DFT results

Crystal	Space group	Case	Functional	Remark	Surface energy γ [J/m2]	measured
Ga4ZnNi(100) surface	C2/m	10.0 Å thick layer	DFT-LDA	doubtful: it includes the strain energy of another functional's geometry	1.03	-
In(111) surface	Im-3m	5.5 Å thick layer	DFT-LDA	doubtful: it includes the strain energy of another functional's geometry	0.49	In (I4/mmm): mean surface energy = 0.63 J/m² (generally measured just below the melting point)
CoNiSi2	Pmc21	(010) surface, 17.2 Å film	DFT (PBE)	doubtful: it includes the strain energy of another functional's geometry	3.14	-
NiPd(100) surface	C2/m	8.7 Å thick layer	MACE-MPA-0 (machine-learned potential)	-	1.56	-
chalcopyrite CuGaSe2	I-42d	(110) surface, 10.0 Å film	r2SCAN+D3(BJ)	-	0.59	-
TiC(10-10) surface	P6_3/mmc	12.4 Å thick layer	SevenNet-0 (machine-learned potential)	-	2.06	TiC (Fm-3m): mean surface energy = 1.19 J/m² (polycrystal)
CuLaOS(100) surface	P4/nmm	6.0 Å thick layer	DFT (PBE)	-	0.74	-
Nb2HfC3(100) surface	C2/m	14.4 Å thick layer	DFT (PBE)	-	3.21	-
baddeleyite-type TiO2(001) surface	-	5.0 Å thick layer	DFT (PBE)	-	0.51	TiO2 (rutile, P42/mnm): mean surface energy = 2.2 J/m² (calorimetry)
rock-salt RbH(110) surface	Fm-3m	8.4 Å thick layer	LDA (VWN)	doubtful: it includes the strain energy of another functional's geometry	0.32	-
ordered Mg0.8Zn0.2O(010) surface	Immm	4.2 Å thick layer	DFT-LDA	doubtful: it includes the strain energy of another functional's geometry	1.32	-
MnFe2(001) surface	I4/mmm	10.6 Å thick layer	DFT (PBEsol)	doubtful	3.19	-
NiSi	Pmmn	(010) surface, 8.2 Å film	MACE-MPA-0 (machine-learned potential)	doubtful	1.67	-
TaTiO4(110) surface	I4_1md	9.5 Å thick layer	r2SCAN meta-GGA	doubtful: it includes the strain energy of another functional's geometry	1.14	-
B2 PdAl(110) surface	-	6.5 Å thick layer	DFT (PBE)	doubtful: it includes the strain energy of another functional's geometry	1.16	-
ordered AlP0.6As0.4(11-20) surface	R3m	7.9 Å thick layer	r2SCAN meta-GGA	doubtful: it includes the strain energy of another functional's geometry	0.94	-
LaSi2NbO8(100) surface	I-4m2	10.3 Å thick layer	DFT (PBE)	doubtful: it includes the strain energy of another functional's geometry	0.32	-
Al2Mg(11-20) surface	P-3m1	5.9 Å thick layer	vdW-DF-C09	doubtful: it includes the strain energy of another functional's geometry	1.03	-
Al3Ir(111) surface	Pm-3m	8.9 Å thick layer	DFT (PBEsol)	doubtful: the k-mesh, or the interpolation on it, may be too coarse	1.07	-
rock-salt AlAs(001) surface	Fm-3m	13.3 Å thick layer	PET-OMAD-S (machine-learned potential)	-	0.49	-
Cd2MgSeTe2(11-20) surface	P3m1	6.7 Å thick layer	r2SCAN meta-GGA	-	0.33	-
SnMg2(10-10) surface	P-62m	4.9 Å thick layer	AM05	doubtful: it includes the strain energy of another functional's geometry	0.56	-
NiPtFe2(110) surface	Pmmm	4.2 Å thick layer	PET-OMat-S (machine-learned potential)	-	1.85	-
BaNaP(10-10) surface	P-62m	13.6 Å thick layer	r2SCAN meta-GGA	-	0.64	-
NiPdGe2(100) surface	Pmn2_1	8.8 Å thick layer	DFT (PBE)	doubtful: it includes the strain energy of another functional's geometry	1.24	-
YGa3	P63/mmc	(0001) surface, 6.8 Å film	DFT (PBE)	doubtful: it includes the strain energy of another functional's geometry	0.87	-
Ni3CoB2(110) surface	Fmm2	3.6 Å thick layer	PET-OMat-S (machine-learned potential)	-	2.25	-
ordered AlP0.5As0.5(11-20) surface	R3m	5.9 Å thick layer	r2SCAN meta-GGA	-	1.00	-
InAgSe2(100) surface	P4/nmm	5.9 Å thick layer	r2SCAN meta-GGA	doubtful: it includes the strain energy of another functional's geometry	0.58	-
Cd2HgSTe2	Imm2	(010) surface, 4.5 Å film	PET-MAD-S 1.6+D3(BJ) (machine-learned potential)	-	0.32	-
WP2(100) surface	C2/m	11.2 Å thick layer	MACE-MPA-0 (machine-learned potential)	-	1.61	-
CuCo(100) surface	C2/m	4.1 Å thick layer	DFT (PBE)	-	1.69	-